{"compound": "Pt1 Rh1 Y1", "space_group": "Imma", "method": "r2SCAN meta-GGA", "mean atomic volume [Å³/atom]": 18}
{"compound": "Co1 Mo1 Pb1 Rh5", "space_group": "Pmmm", "method": "HSEsol", "mean atomic volume [Å³/atom]": 14}
{"compound": "Li4ZrS4", "space_group": "I-42m", "method": "SCAN+rVV10", "mean atomic volume [Å³/atom]": 21}
{"compound": "ordered CsAlSe0.5S1.5", "space_group": "Pm", "method": "rev-vdW-DF2", "mean atomic volume [Å³/atom]": 35}